Simulation summary

At the r²SCAN level, the Mn-Ni-Ga compound MnNiGa₂ [P4/mmm, #123] shows a formation energy per atom of -0.25 eV/atom.

At the r²SCAN level, the Cr-Co-Pt compound CrCoPt₆ [P4/mmm, #123] shows a formation energy per atom of -0.23 eV/atom.

At the r²SCAN level, La6AuIn2 [P-62m] shows a formation energy per atom of -0.51 eV/atom.

According to r²SCAN, Ca2Rh4GeAs3 [P-4m2] has a formation energy per atom of -0.83 eV/atom.